Q: What does DD-PBE0 on HSE06 geometries give for a Be–Ge defect pair (Be_{Al}–Ge_{Al}) in 2H-aluminium nitride (charge -1, spin 1/2, about Cs symmetry, nucleus: Al with 4 N at 1.89 to 1.91 Å, 2.94 Å from the atom with the most spin, mean of 2 alike, the higher in isotropic coupling's size of 2 such) (remark: this charge is never the stable one; the isotropic part lacks core polarization)?
A: The isotropic component of the aluminum-27 hyperfine interaction is -9.67 MHz and the ²⁷Al anisotropic hyperfine constant b (A∥ = a + 2b) is 1.86 MHz.